Calculated properties

According to r²SCAN, V$_{3}$W$_{5}$ (space group #229) has a DOS near E$_{F}$ (about ±0.2 eV) of 0.554 states/eV per atom. According to HSE, SnHg$_{4}$Se$_{4}$Te (space group #160) (remark: doubtful) has a DOS near E$_{F}$ (about ±0.2 eV) of 0.184 states/eV per atom. At the HSE level, ZrVCSi (space group #164) (using the TiVCSi cell parameters) shows a DOS near E$_{F}$ (about ±0.2 eV) of 0.298 states/eV per atom. At the optB88-vdW level, LaCoAl$_{5}$ (space group #123) (pressure: 6 GPa) shows a DOS near E$_{F}$ (about ±0.2 eV) of 0.259 states/eV per atom. According to PBEsol+SOC, VGa3 (space group I4/mmm) has a DOS near E$_{F}$ (about ±0.2 eV) of 0.256 states/eV per atom. At the HLE17 level, InCrO$_{2}$ (space group #166) (+0.5% biaxial strain parallel to (11$\bar{2}$0)) shows a DOS near E$_{F}$ (about ±0.2 eV) of 0.077 states/eV per atom, a spin polarization near E$_{F}$ of 17.82 % and a maximum site-projected spin moment of 3.065 μB. According to HSE, CrMoNi8 (space group P4/m) has a DOS near E$_{F}$ (about ±0.2 eV) of 0.643 states/eV per atom. According to LAK, HfPd2Al (space group P63/mmc) has a DOS near E$_{F}$ (about ±0.2 eV) of 0.486 states/eV per atom.